Computed values

We ran rev-vdW-DF2//r2SCAN+rVV10 on the reaction [C4H9S]* + TiBr4 → Br* + [C4H9S]TiBr3 at a full inhibitor layer of butanethiol (bound by BuSH → C4H9S* + ½ H2; 5.6 per nm²) on pristine (100) surface of TiN (1.78 nm² surface unit cell) (remark: not checked against measurements; other bonds change too; the reference layer relaxed to a lower form) and found that its energy of the separated products relative to the separated reactants is 1.61 eV.

We ran transition-state theory on rev-vdW-DF2//r2SCAN+rVV10 on the reaction C5H7N2* + H2O → IMe + OH* at a full inhibitor layer of 1,3-dimethylimidazol-2-ylidene (bound by IMe → C5H7N2* + ½ H2; 3.4 per nm²) on clean Cu(111) (1.48 nm² surface unit cell, gas-phase pressure of 10 Pa) (remark: r2SCAN+rVV10 missed its lab check on layers' densities and losses) and found that its activation energy for reaction out of the adsorbed state from the Arrhenius equation at 250 °C is 0.78 eV, its log k (base 10, k in s⁻¹) for the surface reaction from the adsorbed state at 250 °C is 3.4, its base-10 logarithm of the reverse rate coefficient in s⁻¹ at 250 °C is 5.4, its Ea for desorption of the gaseous product (Arrhenius, 250 °C) is 0.77 eV, its log10 of the desorption rate constant of the gaseous product in s⁻¹ at 250 °C is 11.1 and its log10 of the probability of reaction per gas-surface collision at 250 °C is -8.5.

When tricarbonyl(trimethylenemethane)ruthenium adsorbed on a full inhibitor layer of butylphosphonic acid (bound by BuPO3H2 + OH* → PC4H10O3* + H2O; 4.7 per nm²), less one molecule per cell, on a-Ta₂O₅ (4.7 OH/nm²) (1.27 nm² surface unit cell) is calculated with r2SCAN+rVV10 (remark: not checked against measurements; one patch of a glass that a learned potential made; the reference layer relaxed to a lower form; the slab has a lower form), the molecular adsorption energy, E(surface + molecule) − E(surface) − E(molecule) is -0.67 eV.

We ran ωB97M-V//r2SCAN+rVV10 on the reaction Ru(PhEt)* + H2 → Ru(PhEt)(H2) (which leaves the surface, with the co-reactant's H-H bond parted) on amorphous Si3N4 with 4.3 NH2 and 4.3 NH per nm², carrying the product of Ru(PhEt)(Et-chd) → Ru(PhEt)* + Et-chd (1.16 nm² surface unit cell) (remark: not checked against measurements; a higher saddle may lie on the way; a lower path may exist; a spin crossing wasn't calculated; its edge-sharing tetrahedra may be unusually reactive; its electronic state is in doubt; one patch of a glass that a learned potential made; the precursor's own reaction is doubtful; the reference surface relaxed to a lower form; the slab has a lower form; the surface rearranged as it relaxed) and found that its ETS relative to the separated reactants is 0.48 eV.

We ran transition-state theory on optB88-vdW//r2SCAN+rVV10 on the reaction TiCl4 → TiCl3* + Cl* at a full inhibitor layer of bis(dimethylamino)dimethylsilane (bound by SiMe2(NMe2)2 → SiC6H17N2* + ½ H2; 1.9 per nm²) on clean Ru(0001) (1.57 nm² surface unit cell, gas-phase pressure of 10 Pa) (remark: not checked against measurements; from a constrained structure, not a true saddle; the adsorbed precursor is ionized, so this holds only at about one per cell; the inhibitors move aside, over an unknown barrier; the rate leaves out the wait in a deeper state, so may be far too fast; the top may be a constrained point on the way into the layer; with estimated vibrations) and found that its log k (base 10, k in s⁻¹) for the surface reaction from the adsorbed state at 250 °C is 8.6.

We ran rev-vdW-DF2//r2SCAN+rVV10 on bis(acetylacetonato)dioxomolybdenum adsorbed on a full inhibitor layer of acetylacetone (enol) (bound by Hacac + OH* → C5H7O2* + H2O; 3.6 per nm²), less one molecule per cell, on a-Al₂O₃ (7.2 OH/nm²) (1.11 nm² surface unit cell) (remark: not checked against measurements; crowded by its periodic images; one patch of a glass that a learned potential made; the slab has a lower form) and found that its molecular adsorption energy, E(surface + molecule) − E(surface) − E(molecule) is -0.95 eV.

We ran transition-state theory on r2SCAN+rVV10 on MoO2Br2 adsorbed on bare W(110) (1.13 nm² cell, gas at 10 Pa) (remark: a lower, reacted state exists) and found that its log10(equilibrium coverage) of the molecularly adsorbed species at 250 °C, as a fraction of sites and with reactions neglected is 0.0.

We ran transition-state theory on r2SCAN+rVV10 on the reaction Mo(CO)6 → Mo(CO)5* + CO on dimerized Ge(100)-(2×1) surface saturated with one H atom per dimer atom (1.28 nm² surface unit cell, gas-phase pressure of 10 Pa) (remark: this method missed its lab check on sticking probabilities) and found that its log10(net TOF / s⁻¹) at 150 °C, without competing reactions is -10.7, its log10(net TOF / s⁻¹) at 250 °C, without competing reactions is -8.5, its log10(net TOF / s⁻¹) at 350 °C, without competing reactions is -7.0 and its log10(net TOF / s⁻¹) at 450 °C, without competing reactions is -5.8.

We ran RPBE//r2SCAN+rVV10 on the reaction HfCp(NMe2)3 → C11H22HfN3* + H* (by C-H scission, on the surface's metal atoms; HfCp(NMe2)3 = (cyclopentadienyl)tris(dimethylamido)hafnium) on (110) face of molybdenum with a half monolayer of atomic oxygen adsorbed in threefold hollow positions (2×1 periodicity) (1.12 nm² surface unit cell) (remark: r2SCAN+rVV10 missed its lab check on barriers; a lower path may exist; crowded by its periodic images; other bonds change too) and found that its surface reaction barrier starting from the adsorbed state is 0.49 eV.

When the reaction Ru(tmm)(CO)3 → Ru(tmm)(CO)2* + CO (Ru(tmm)(CO)3 = tricarbonyl(trimethylenemethane)ruthenium) on hexagonal La₂O₃(0001) surface with a hydroxyl density of 10.0 OH/nm² (1.20 nm² surface unit cell, gas-phase pressure of 10 Pa) is calculated with transition-state theory on ωB97M-V//r2SCAN+rVV10 (remark: r2SCAN+rVV10 missed its lab check on sticking probabilities; a lower path may exist; includes a rearrangement of the surface; other bonds change too; the slab has a lower form; the surface has many forms, and lower ones may exist; with estimated vibrations), the log10(net TOF / s⁻¹) at 150 °C, without competing reactions is -11.5, the log10(net TOF / s⁻¹) at 250 °C, without competing reactions is -9.6, the log10(net TOF / s⁻¹) at 350 °C, without competing reactions is -8.2 and the log10(net TOF / s⁻¹) at 450 °C, without competing reactions is -7.2.

We ran r2SCAN+rVV10 on the reaction O-H* + Hf(OiPr)4 → O-Hf(OiPr)3* + iPrOH (Hf(OiPr)4 = tetraisopropoxohafnium) at a full inhibitor layer of aniline (bound by aniline + OH* → C6H6N* + H2O; 4.2 per nm²), less one molecule per cell, on amorphous HfO2 with 6.7 OH per nm² (1.19 nm² cell) (remark: not checked against measurements; crowded by its periodic images; from a constrained structure, not a true saddle; one patch of a glass that a learned potential made; the true top may be higher) and found that its surface reaction barrier starting from the adsorbed state is 1.05 eV.

When the reaction O-H* + Ru(EtCp)2 → O-Ru(EtCp)* + EtCpH (Ru(EtCp)2 = bis(ethylcyclopentadienyl)ruthenium) at a full inhibitor layer of pyridine (bound by pyridine → C5H4N* + H*; 2.0 per nm²) on amorphous MoO₃ with 4.1 × 10¹⁴ OH/cm² (model of Mo native oxide) (1.46 nm² surface unit cell, gas-phase pressure of 10 Pa) is calculated with transition-state theory on r2SCAN+rVV10 (remark: not checked against measurements; a structure isn't fully relaxed; one patch of a glass that a learned potential made; with estimated vibrations), the Ea for desorption of the gaseous product (Arrhenius, 250 °C) is 1.04 eV, the log10 of the pre-exponential factor for product desorption in s⁻¹ at 250 °C is 18.7 and the log10 of the desorption rate constant of the gaseous product in s⁻¹ at 250 °C is 8.7.

We ran r2SCAN+rVV10 on Mo(CO)6 adsorbed on bare NiSi(010), in the setting Pnma, whose b is the shortest axis (1.13 nm² cell) (remark: not checked against measurements; the slab has a lower form) and found that its molecular adsorption energy, E(surface + molecule) − E(surface) − E(molecule) is -1.47 eV.

When the reaction HfCpCl3 → Hf(C5H5)Cl2* + Cl* (HfCpCl3 = trichloro(cyclopentadienyl)hafnium) on bare Co(0001) (0.84 nm² cell) is calculated with rev-vdW-DF2//r2SCAN+rVV10 (remark: not checked against measurements), the E(adsorbed products) − E(separated reactants) is -1.93 eV.

When H2 adsorbed on amorphous TiO₂ with 4.1 OH/nm² after O-H* + Ru(cymene)(chd) → O-Ru(cymene)(chd·H)* (1.46 nm² surface unit cell) is calculated with r2SCAN+rVV10 (remark: one patch of a glass that a learned potential made), the supercell dipole moment change due to adsorption, positive when the positive end points to the vacuum is 0.00 e Å, the ZPE correction to E_ads is 0.06 eV and the entropy of adsorption in the harmonic approximation at 250 °C and 1 bar is -77 J/(mol K).

When MoCl5 adsorbed on dimerized Si(100)-(2×1) surface saturated with one Cl atom per dimer atom (1.18 nm² surface unit cell) is calculated with r2SCAN+rVV10, the supercell dipole moment change due to adsorption, positive when the positive end points to the vacuum is -0.12 e Å, the ZPE correction to E_ads is 0.01 eV and the entropy of adsorption in the harmonic approximation at 250 °C and 1 bar is -164 J/(mol K).

We ran transition-state theory on rev-vdW-DF2//r2SCAN+rVV10 on (cyclopentadienyl)tris(dimethylamido)hafnium adsorbed on Si₀.₅Ge₀.₅(100)-2×1 surface with one hydrogen atom bonded to each end of every dimer (1.22 nm² surface unit cell, gas-phase pressure of 10 Pa) (remark: not checked against measurements; one random arrangement of the alloy) and found that its log10(equilibrium coverage) of the molecularly adsorbed species at 250 °C, as a fraction of sites and with reactions neglected is -9.8.

We ran HSE06-D3(BJ)//r2SCAN+rVV10 on the reaction MoOCl4 → MoOCl3* + Cl* on a-InGaZnO₄ (6.9 OH/nm²) (1.16 nm² surface unit cell) (remark: r2SCAN+rVV10 missed its lab check on barriers; a higher saddle may lie on the way; one patch of a glass that a learned potential made; other bonds change too; the slab has a lower form) and found that its ETS relative to the separated reactants is -2.28 eV.

We ran ωB97M-V//r2SCAN+rVV10 on the reaction [C2H5O]* + Ru(tmm)(CO)3 → [C2H5O]Ru(tmm)(CO)2* + CO (Ru(tmm)(CO)3 = tricarbonyl(trimethylenemethane)ruthenium) at a full inhibitor layer of ethanol (bound by EtOH + OH* → C2H5O* + H2O; 4.5 per nm²) on hydroxylated ZrO₂(-111) in the monoclinic phase, with 4.5 bridging OH/nm² (1.33 nm² surface unit cell) (remark: not checked against measurements) and found that its E(adsorbed products) − E(separated reactants) is 1.01 eV and its energy of the separated products relative to the separated reactants is 1.02 eV.

We ran transition-state theory on optB88-vdW//r2SCAN+rVV10 on the reaction HfCl4 → HfCl3* + Cl* at a full inhibitor layer of aniline (bound by aniline → aniline*; 1.3 per nm²) on bare Ir(111) (1.59 nm² cell, gas at 10 Pa) (remark: not checked against measurements; with estimated vibrations) and found that its activation energy for reaction out of the adsorbed state from the Arrhenius equation at 250 °C is 0.39 eV, its log k (base 10, k in s⁻¹) for the surface reaction from the adsorbed state at 250 °C is 9.3, its base-10 logarithm of the reverse rate coefficient in s⁻¹ at 250 °C is 8.2 and its lg(rf / s⁻¹) per site, reverse reaction excluded, T = 250 °C is 4.1.

We ran transition-state theory on rev-vdW-DF2//r2SCAN+rVV10 on the reaction Si-H* + Hf(NEtMe)4 → Si-Hf(NEtMe)3* + HNEtMe (Hf(NEtMe)4 = tetrakis(ethylmethylamido)hafnium) on α-cristobalite SiO2(101) with 4.9 Si-H per nm² (1.63 nm² cell, gas at 10 Pa) (remark: this method missed its lab check on sticking probabilities; with estimated vibrations) and found that its log k (base 10, k in s⁻¹) for the surface reaction from the adsorbed state at 250 °C is -2.6.

We ran transition-state theory on optB88-vdW//r2SCAN+rVV10 (no better than guessing on published processes) on the initial uptake of hydridodimethylaluminium with no inhibitor on bare Cu(111) versus amorphous SiO2 with 4.1 OH per nm² (precursor at 10 Pa) (remark: r2SCAN+rVV10 missed its lab check on sticking probabilities; first steps on ideal surfaces, not a film's selectivity; one patch of a glass that a learned potential made; the slab has a lower form; this approach missed its lab check on selectivity; uptake on Cu(111) may be too high) and found that its base-10 logarithm of the uptake rate on Cu(111) relative to SiO₂ at 150 °C is 0.0, its base-10 logarithm of the uptake rate on Cu(111) relative to SiO₂ at 250 °C is 0.0 and its base-10 logarithm of the uptake rate on Cu(111) relative to SiO₂ at 350 °C is 0.0.